Computed values

Q: What does r²SCAN give for Pb2SiS4 in P21/c, No. 14?
A: The conduction-band polaron mass is 1.4 mₑ.